DFT results

formula & symmetry & theory & result \\
\hline
Cr$_{5}$Pt & Cmmm & PET-OMat-S (machine-learned potential) & Hill shear modulus 85.22 GPa; isotropic Young's modulus in the Voigt–Reuss–Hill (VRH) scheme 198.7 GPa; ν$_{H}$ 0.166; polycrystalline longitudinal elastic wave velocity v$_{l}$ 4.666 km s⁻¹; polycrystalline transverse sound velocity 2.954 km s⁻¹; Debye temperature Θ$_{D}$ from the average sound velocity 412.6 K \\
Rh$_{2}$CoAl$_{4}$ & R$\bar{3}$m & MACE-MPA-0 (machine-learned potential) & Hill shear modulus 77.74 GPa; isotropic Young's modulus in the Voigt–Reuss–Hill (VRH) scheme 199.7 GPa; C$_{11}$ 272.2 GPa; C$_{12}$ 105.9 GPa; C$_{13}$ 89.62 GPa; C$_{33}$ 273.1 GPa \\